Computed values

[Boltzmann equation in PET-MAD, on a structure that the potential relaxed and DFT didn't] Rh2WO6 (rhodium tungsten oxide) [P-31m], temperature: 300: mean lattice thermal conductivity at 300 K by the Boltzmann equation in a learned potential = 25.42 W/(m K), lattice thermal conductivity in its best direction at 300 K by the Boltzmann equation in a learned potential = 26.58 W/(m K), lattice thermal conductivity in its worst direction at 300 K by the Boltzmann equation in a learned potential = 23.09 W/(m K), ratio of the best direction's lattice thermal conductivity to the worst's at 300 K by the Boltzmann equation in a learned potential = 1.15, mean lattice thermal conductivity with one isotope of each element at 300 K by the Boltzmann equation in a learned potential = 25.55 W/(m K), mean width of the phonons, as a share of their frequency, at 300 K by the Boltzmann equation in a learned potential = 1.00 %
[r2SCAN] Y2Ti3O9 (yttrium titanium oxide) [Pnma]: density = 4.71 g/cm³, energy above competing phases = 52 meV/atom, cohesive energy = 6.95 eV/atom